rock salt GaN with Mg on 8.33% of the cation sites and Ta on 4.17% of the cation sites, stress-free, one quasi-random Ga42Mg4Ta2N48 cell by HSE06 on r²SCAN+rVV10 geometries (remark: not checked against measurements) → E_VBM − E_VBM(wurtzite), aligned at the anions 0.11 eV, lowest unoccupied level relative to that of the wurtzite phase, aligned at the anions -0.71 eV
planar-constrained hexagonal h-GaN with 4.17% of the cations replaced by Be and 4.17% by Ti, cell and ions relaxed to zero stress, single Ga44Be2Ti2N48 SQS cell by HSE06 on r²SCAN+rVV10 geometries (remark: not checked against measurements) → E_VBM − E_VBM(wurtzite), aligned at the anions 0.53 eV, lowest unoccupied level relative to that of the wurtzite phase, aligned at the anions -0.04 eV
zinc blende ZnO with Na on 4.17% of the cation sites and compensating vacancies on 2.08% of the O sites, stress-free, one quasi-random Zn46Na2O47 cell by HSE06 on r²SCAN+rVV10 geometries (remark: not checked against measurements) → E_VBM − E_VBM(wurtzite), aligned at the anions 0.01 eV, lowest unoccupied level relative to that of the wurtzite phase, aligned at the anions -0.11 eV
zb-AlN:Li,Hf with Li on 4.17% and Hf on 8.33% of cation sites, cell and ions relaxed to zero stress, single Al42Hf4Li2N48 SQS cell by HSE06 on r²SCAN+rVV10 geometries (remark: not checked against measurements) → E_VBM − E_VBM(wurtzite), aligned at the anions 0.17 eV, lowest unoccupied level relative to that of the wurtzite phase, aligned at the anions -1.50 eV
B/Lu co-doped rocksalt AlN with 4.17% B and 4.17% Lu on the cation sites, cell and ions relaxed to zero stress, single Al44B2Lu2N48 SQS cell by HSE06 on r²SCAN+rVV10 geometries (remark: not checked against measurements) → E_VBM − E_VBM(wurtzite), aligned at the anions 0.95 eV, lowest unoccupied level relative to that of the wurtzite phase, aligned at the anions 0.07 eV
planar-constrained hexagonal h-ZnO with 16.7% of the cations replaced by Li and 16.7% by Y, cell and ions relaxed to zero stress, single Zn32Li8Y8O48 SQS cell by HSE06 on r²SCAN+rVV10 geometries (remark: not checked against measurements) → E_VBM − E_VBM(wurtzite), aligned at the anions 0.25 eV, lowest unoccupied level relative to that of the wurtzite phase, aligned at the anions 0.02 eV
rock salt AlN with Ca on 2.08% of the cation sites and O on 2.08% of the anion sites, stress-free, one quasi-random Al47CaN47O cell by HSE06 on r²SCAN+rVV10 geometries (remark: not checked against measurements) → E_VBM − E_VBM(wurtzite), aligned at the anions 0.66 eV, lowest unoccupied level relative to that of the wurtzite phase, aligned at the anions 1.26 eV
planar-constrained hexagonal h-AlN with 16.7% of the cations replaced by In and 16.7% by Gd, cell and ions relaxed to zero stress, single Al32In8Gd8N48 SQS cell by HSE06 on r²SCAN+rVV10 geometries (remark: not checked against measurements; 4f levels left out) → E_VBM − E_VBM(wurtzite), aligned at the anions 0.76 eV, lowest unoccupied level relative to that of the wurtzite phase, aligned at the anions 0.09 eV
zb-AlN:Ga,Gd with Ga on 16.7% and Gd on 16.7% of cation sites, cell and ions relaxed to zero stress, single Al32Ga8Gd8N48 SQS cell by HSE06 on r²SCAN+rVV10 geometries (remark: not checked against measurements; 4f levels left out) → E_VBM − E_VBM(wurtzite), aligned at the anions -0.12 eV, lowest unoccupied level relative to that of the wurtzite phase, aligned at the anions -0.13 eV
rock salt ZnO with Li on 16.7% of the cation sites and Ga on 16.7% of the cation sites, stress-free, one quasi-random Zn32Li8Ga8O48 cell by HSE06 on r²SCAN+rVV10 geometries (remark: not checked against measurements) → E_VBM − E_VBM(wurtzite), aligned at the anions -0.34 eV, lowest unoccupied level relative to that of the wurtzite phase, aligned at the anions 0.50 eV
Zn/Hf co-doped rocksalt Al0.67Sc0.33N with 4.17% Zn and 4.17% Hf on the cation sites, cell and ions relaxed to zero stress, single Al28Sc16Hf2Zn2N48 SQS cell by HSE06 on r²SCAN+rVV10 geometries (remark: not checked against measurements) → E_VBM − E_VBM(wurtzite), aligned at the anions 0.77 eV, lowest unoccupied level relative to that of the wurtzite phase, aligned at the anions -0.83 eV
planar-constrained hexagonal h-GaN with 8.33% of the cations replaced by Li and 16.7% by Zr, cell and ions relaxed to zero stress, single Ga36Zr8Li4N48 SQS cell by HSE06 on r²SCAN+rVV10 geometries (remark: not checked against measurements) → E_VBM − E_VBM(wurtzite), aligned at the anions 0.28 eV, lowest unoccupied level relative to that of the wurtzite phase, aligned at the anions -0.03 eV